DFT results

- NaSe (space group P63/mmc), Sb substituting for Se, 1 in 16: optB88-vdW (remark: doubtful: it includes the strain energy of another functional's geometry) energy of substitution 1.67 eV
- KCl2 (space group C2/m), (010) surface, 8.6 Å film: PBEsol IP 6.08 eV
- Cu₂CdSiSe₃Te(010) surface (space group #8), 12.3-Å-thick slab: r2SCAN specific surface energy 0.49 J/m2
- TaNbMoP₃ (space group #8), neutral V_P defect (next to 3 Mo, 2 Nb and 1 Ta), 36-atom supercell, referenced to the pure elements: r2SCAN formation enthalpy 3.85 eV
- Sc₂CoSi₂ (space group #12), Bi_Si defect (next to 1 Co, 7 Sc and 1 Si), dopant: Bi, 25%: HSEsol mean density of states in a window of roughly ±0.4 eV centred on E_F 0.399 states/eV per atom
- IrWO5 (space group Amm2), N substituting for O (next to 2 W), 5% N: HSE03 mean density of states in a window of roughly ±0.4 eV centred on E_F 0.208 states/eV per atom
- CaWO4 (space group I41/a), Au substituting for W, 1 in 8: PBEsol energy of substitution 13.41 eV
- Hf₄Se₅Te₃ (space group #6), two-dimensional structure, number of layers: 2: rVV10 energy of cleavage 0.40 J/m2
- ZrTi₂Pd₃GeSi₂ (space group #8): optPBE-vdW harmonic mean of the directional hole effective masses 0.803 m₀, median optical transition energy 2.443 eV
- Ir₃Co(11-20) surface (space group #187), 8.1-Å-thick slab: HSE06 (remark: doubtful) E_vac − E_F 4.68 eV
- FeGa₃ (space group #136), Au_Ga defect (2-fold site), dopant: Au, 8.33%: r2SCAN (remark: doubtful) unit cell dimension a 6.279 angstrom, unit cell dimension c 6.482 angstrom, average distance from the dopant site to its 2 nearest neighbors 2.614 angstrom, volume change per atom 2.735 %
- ZrNbFe2P2 (space group Pmn21): MACE-MPA-0 (machine-learned potential) S-wave velocity of the polycrystalline material 3.924 km s⁻¹, Debye temperature derived from elastic moduli 549.5 K